{"compound": "bixbyite diindium trioxide", "space_group": "Ia-3, cubic", "system": "W replacing In complexed with an O interstitial, charge +1, on the In site with 6 O at 2.13 to 2.23 Å, atom: W with 7 O at 1.84 to 2.30 Å, part of the defect", "method": "PBEsol ΔSCF on r2SCAN geometries", "remark": "such values missed their lab check, which had only other elements", "W 4f core-level binding energy shift relative to substitutional W on the In site in charge state +3 [eV]": -0.81}
{"compound": "4H-carborundum", "system": "Fe interstitial, 4H polytype, charge +1, spin 3/2, about C3v symmetry, nucleus: Si with 4 C at 1.86 to 1.88 Å, 3.93 Å from the atom with the most spin, mean of 3 alike", "method": "HSE", "remark": "the isotropic part lacks core polarization", "Fermi-contact hyperfine coupling a for silicon-29 [MHz]": -10.9, "b(²⁹Si) (A∥ = a + 2b) [MHz]": -1.20}
{"compound": "aluminium antimonide (AlSb)", "system": "Cr interstitial, in the growth that favours it most, with chemical potentials relative to the elements of -0.13 eV for Cr", "method": "r2SCAN+rVV10 with HSE06 band edges", "remark": "a lower state may be missing; the guest may have taken a host atom's site; not checked against measurements", "charge-state -1 formation energy (EF at the VB maximum) [eV]": 4.03}
{"compound": "Zr5Sn3N", "space_group": "P63/mcm", "system": "r2SCAN structure", "method": "r2SCAN + SOC + Boltzmann transport with a constant mean free path", "remark": "not checked against measurements", "orbital contribution to the transverse MR ratio (3-axis avg., B·λ = 100 T·nm) [%]": 4.3, "orbital contribution to the transverse MR ratio (3-axis avg., B·λ = 1000 T·nm) [%]": 110, "orbital Δρ∥/ρ0 averaged over three axes at Bℓ = 100 T·nm [%]": 1.6, "orbital Δρ∥/ρ0 averaged over three axes at Bℓ = 1000 T·nm [%]": 22}
{"compound": "an isolated pair of neutral Ni and Hf atoms", "system": "lowest electronic state found, relative to the separate atoms", "method": "scalar-relativistic CCSD(T)", "remark": "not checked against measurements; lacks spin-orbit coupling, which matters here", "interatomic potential energy U(r) at r = 1.8 Å [eV]": -1.139}
{"compound": "Y single atom on freestanding 1H-MoS2 (monolayer) with a 21.8° tilt grain boundary of 5-7 dislocation cores and S-S bonds", "system": "where it lands", "method": "r2SCAN+rVV10", "remark": "this method missed its lab check", "absolute out-of-plane displacement from the sheet mid-plane [Å]": 2.55}
{"compound": "MgOs3B4", "space_group": "Cmcm, orthorhombic", "system": "r2SCAN structure, axes a < c < b", "method": "HSE06 + Boltzmann transport with a constant mean free path", "remark": "not checked against measurements", "orbital contribution to the transverse MR ratio (3-axis avg., B·λ = 100 T·nm) [%]": 0.78, "orbital contribution to the transverse MR ratio (3-axis avg., B·λ = 1000 T·nm) [%]": 38, "orbital Δρ∥/ρ0 averaged over three axes at Bℓ = 100 T·nm [%]": 0.26, "orbital Δρ∥/ρ0 averaged over three axes at Bℓ = 1000 T·nm [%]": 8.3}
{"compound": "Ru(10-15): cyclo[C(CH2CH3)(O)CCHCHCH]* → cyclo[C(CH2CH3)(O)CCCHCH]* + H*", "method": "rev-vdW-DF2", "C-H bond length in the transition state (breaking bond) [Å]": 1.60, "absolute value of the transition-state imaginary frequency, frozen slab [cm^-1]": 835, "Bader charge on the adsorbate in the transition state (net) [e]": -1.21, "zero-point energy contribution to the forward activation barrier [eV]": -0.16}
{"compound": "the 180° domain wall on (10-10) in wurtzite Ga0.917La0.083N", "system": "the zigzag inversion boundary IDB*, one random arrangement of 216 sites", "method": "PBEsol on r2SCAN+rVV10 geometries", "remark": "not checked against measurements", "EDW [mJ/m²]": 210, "mean ΔEDW,mig (flat wall, single step) [mJ/m²]": 503}
{"compound": "one K atom on free-standing monolayer 1H-WSe2 with one Se vacancy in the upper face", "system": "where it lands from below", "method": "r2SCAN+rVV10", "QTAIM charge of K [e]": 0.89, "local magnetic moment on the K atom from Hirshfeld partitioning [μB]": 0.00, "net magnetic moment (spin) [μB]": 1, "d_min(K–Se) [Å]": 3.19}
{"compound": "single gas-phase pair of neutral Tc and Pd atoms", "system": "lowest electronic state found, relative to the separate atoms", "method": "scalar-relativistic ωB97M-V", "remark": "not checked against measurements", "interatomic potential energy U(r) at r = 0.7 Å [eV]": 951.8, "interatomic potential energy U(r) at r = 0.8 Å [eV]": 550.8, "interatomic potential energy U(r) at r = 0.9 Å [eV]": 323.7, "interatomic potential energy U(r) at r = 1 Å [eV]": 195.2, "interatomic potential energy U(r) at r = 1.1 Å [eV]": 119.4, "interatomic potential energy U(r) at r = 1.2 Å [eV]": 73.38}
{"compound": "zirconium trialuminide (Al3Zr)", "space_group": "I4/mmm, tetragonal", "system": "jump of one host Al atom into a neighboring Al vacancy, 2.83 Å jump with fractional vector -0.5, -0.5, 0, from the 4d Al site to an equivalent one, D023 structure", "method": "r²SCAN", "remark": "not checked against measurements", "energy barrier Eb [eV]": 0.70}
{"compound": "fluorinated monoclinic HfO2(-111), with 18.3 F per nm²", "system": "C atom (bonded to 3 H and O) of intact adsorbed MeOH, coverage 0.76 per nm²", "method": "HSE06 ΔSCF on r2SCAN+rVV10 geometries", "remark": "its lab check passed, but had no case like this; the surface is metastable, as it has a lower form; a bond of the surface opens", "C 1s XPS binding energy referred to the vacuum level of the surface before adsorption and calibrated to a single measured peak [eV]": 293.05}
{"compound": "one Cd atom on free-standing graphene with a divacancy whose 4 rim atoms are replaced by N", "method": "r2SCAN+rVV10", "remark": "not checked against measurements; leaving the opening costs more", "permeation barrier across the sheet, referenced to the landing site [eV]": 0.72}
{"compound": "single gas-phase pair of neutral Cd and Ba atoms", "system": "lowest electronic state found, head-on collision, by centre-of-mass energy", "method": "scalar-relativistic Hartree-Fock", "remark": "not checked against measurements", "r_min(E = 1000 eV) [Å]": 0.738, "r_min(E = 3000 eV) [Å]": 0.531}
{"compound": "wurtzite Al0.67Sc0.33N with Ga on 16.7% of the cation sites", "system": "(0001) film at +1% biaxial strain, one quasi-random Al24Sc16Ga8N48 cell, single domain", "method": "DFT-LDA", "remark": "not checked against measurements", "piezoelectric stress constant e33 [C/m²]": 3.02, "piezoelectric stress constant e31 [C/m²]": -0.76, "piezoelectric stress constant e15 [C/m²]": -0.21, "substrate-clamped piezoelectric coefficient (e31,f) [C/m²]": -3.09}
{"compound": "CH3CHC(O)CCHCHC* on Ir(111)", "method": "r2SCAN+rVV10//rev-vdW-DF2", "remark": "the same calculation in rev-vdW-DF2 missed its lab check", "E_f [CH4(g)/H2O(g)/H2(g) reference] [eV]": 7.25}
{"compound": "MoCl4 adsorbed on the Mo(110) surface precovered with 10.7 × 10^14 O atoms/cm²", "system": "1.12 nm² cell", "method": "rev-vdW-DF2", "remark": "this method missed its lab check on clean surfaces; it may split as it lands; a ligand has nearly left the adsorbed molecule; the layer has a lower arrangement that the search missed", "ΔE_ads (negative for stable adsorption) [eV]": -2.91}
{"compound": "tetragonal (P42/nmc) Hf0.5Zr0.5O2 with Ce on 12.5% of the cation sites", "system": "clamped to the polar phase's (001) plane at 0% biaxial strain, in its own lowest orientation, one quasi-random Hf14Zr14Ce4O64 cell", "method": "HSE06 on r2SCAN+rVV10 geometries", "remark": "not checked against measurements", "calculated energy band gap (counting any defect levels) [eV]": 4.1}
{"compound": "clean tungsten (110) surface", "system": "reaction [CH3O3S]* + MoCl5 → Cl* + [CH3O3S]MoCl4* at a full inhibitor layer of methanesulfonic acid (bound by MeSO3H → CH3SO3* + ½ H2; 6.1 per nm²), less one molecule per cell,, 1.48 nm² cell", "method": "r2SCAN+rVV10", "remark": "the reference layer relaxed to a lower form", "Bader net atomic charge of the reacting W at the saddle point [e]": 0.22, "Bader net atomic charge of the reacting O at the saddle point [e]": -1.40, "Bader net atomic charge of the reacting Mo at the saddle point [e]": 1.87, "Bader net atomic charge of the reacting Cl at the saddle point [e]": -0.56}
{"compound": "2H-stacked MoSe2 (P63/mmc) in which phosphorus substitutes for 1.56% of the selenium atoms (impurity density 5.0×10²⁰ cm⁻³)", "system": "bulk layered crystal, periodic array of neutral dopants, at the undoped r2SCAN+rVV10 lattice, no spin-orbit coupling", "method": "r2SCAN on r2SCAN+rVV10 geometries", "remark": "the same calculation in HSE06 missed its lab check", "calculated doping-induced band gap change between the host-like band edges [eV]": -0.060}
{"compound": "Si-O scission by HF with HOAc (aqueous, SiO2 modeled as the cluster SiF3-OSi(OH)3)", "system": "3 further explicit waters, etchant at 1 mol/L, its parts already together, associative path", "method": "ωB97M-V/SMD//B3LYP-D4", "remark": "this method missed its lab check", "Eel(reactant complex) − Eel(separated reactants) [kJ mol⁻¹]": -49.5, "electronic energy change from the isolated reactants to the first TS (silicon–fluorine bond formation and hydrogen transfer) [kJ mol⁻¹]": -43.7, "electronic energy of the first intermediate (adduct) relative to the separated reactants [kJ mol⁻¹]": -82.9, "second-transition-state electronic energy ΔE measured from the isolated reactants (Si–O bond making) [kJ mol⁻¹]": -63.0, "Eel(INT2, adduct) − Eel(separated reactants) [kJ mol⁻¹]": -89.4, "electronic energy of the third transition state (hydrogen transfer) with respect to the separated reactants [kJ mol⁻¹]": -72.9}
{"compound": "unpassivated clean GaSb(110) surface", "system": "reaction Te (adatom) + Sb (top layer) → Te (top layer) + Sb (adatom) (an adatom's exchange into the top layer), 1.58 nm² cell", "method": "r2SCAN+rVV10", "remark": "not checked against measurements; a spin crossing wasn't calculated; a structure isn't fully relaxed; its electronic state is in doubt", "forward barrier from an intermediate state [eV]": 0.84, "ΔE‡_rev (referenced to an intermediate) [eV]": 0.96}
{"compound": "a-Ta2O5 (4.7 OH/nm²)", "system": "reaction O-H* + MoF6 → O-MoF5* + HF, 1.27 nm² cell", "method": "ωB97M-V//r2SCAN+rVV10", "remark": "r2SCAN+rVV10 missed its lab check on barriers; a lower path may exist; a proton moves first, over the path's highest saddle; one patch of a glass that a learned potential made; the slab has a lower form", "transition-state energy of a proton's move on adsorption (relative to the separated reactants) [eV]": -0.68}